Simulation summary

CsBiTe2 (R3m) by HSE (remark: doubtful) => m_h* (harmonic average over directions) 1.695 m_e
USb2O6 (C2/m) by r2SCAN+D3(BJ) => m_h* (harmonic average over directions) 0.944 m_e
BaLiCuO2 (P-4m2), superlattice with a 2 + 2 repeat by GGA-PBEsol => m_h* (harmonic average over directions) 1.507 m_e
SbGaSe2Te (R3m) by rev-vdW-DF2 (remark: doubtful: the gap is so narrow that the bands may be inverted) => m_h* (harmonic average over directions) 0.421 m_e
Ca2ZnCdP2 (P2/m), superlattice with a 2 + 2 repeat by GGA-PBEsol (remark: doubtful) => m_h* (harmonic average over directions) 0.812 m_e
K6OSe2 (P-3m1) by r²SCAN => m_h* (harmonic average over directions) 1.652 m_e, median optical transition energy E_med 6.094 eV
BeHgSiGeAs4 (I-4), superlattice with a 1 + 1 repeat by r²SCAN => m_h* (harmonic average over directions) 0.151 m_e
ordered Hf0.5Zr0.5O2 (Pm), superlattice with a 1 + 1 repeat by HLE17 (remark: doubtful) => m_h* (harmonic average over directions) 2.837 m_e
1T-hafnium disulfide (P-3m1) by rVV10 => m_h* (harmonic average over directions) 0.708 m_e
RbKNb2O6 (Amm2), superlattice with a 2 + 2 repeat by r²SCAN (remark: doubtful) => m_h* (harmonic average over directions) 1.636 m_e
CaSn2Se3 (P-3m1) by mBJ => m_h* (harmonic average over directions) 0.193 m_e
ScAlTe3 (Imm2), superlattice with a 1 + 1 repeat by GGA-PBEsol => m_h* (harmonic average over directions) 1.148 m_e
Cs2AuCuTeSe (Cm), superlattice with a 1 + 1 repeat by r²SCAN => m_h* (harmonic average over directions) 0.480 m_e
ZrTiSe2H2Br2 (R3m), superlattice with a 1 + 1 repeat by r2SCAN+D3(BJ) => m_h* (harmonic average over directions) 0.968 m_e
CsAlBiH (P3m1) by HISS (remark: doubtful) => m_h* (harmonic average over directions) 0.165 m_e
SrCaO2 (R-3m), 1 + 1 superlattice by rSCAN => m_h* (harmonic average over directions) 0.879 m_e
low cristobalite (silica) by GGA-PBEsol => m_h* (harmonic average over directions) 1.786 m_e
potassium tantalate (KTaO3) (Pm-3m) by GGA-PBEsol (remark: doubtful) => m_h* (harmonic average over directions) 1.452 m_e
ZrTiSi2O8 (I-4m2), superlattice with a 1 + 1 repeat by GGA-PBEsol => m_h* (harmonic average over directions) 2.183 m_e
SnPbO2 (Pm), superlattice with a 3 + 3 repeat by TASK => m_h* (harmonic average over directions) 1.443 m_e
AcHFI (R3m) by LMBJ => m_h* (harmonic average over directions) 1.117 m_e
CaMgSn2O6 (C2/m), 2 + 2 superlattice by r²SCAN (remark: doubtful) => m_h* (harmonic average over directions) 3.329 m_e
Sr3Ca3SeTeS4 (P1), superlattice with a 1 + 1 repeat by GGA-PBEsol => m_h* (harmonic average over directions) 0.470 m_e
ordered Hf0.5Ti0.5S2 (P-3m1), superlattice with a 3 + 3 repeat by HSE06+D3 => m_h* (harmonic average over directions) 0.295 m_e